Simulation summary

With PBEsol, we obtain for CaIrPd [Imma] a formation energy from the elements of -0.51 eV atom⁻¹.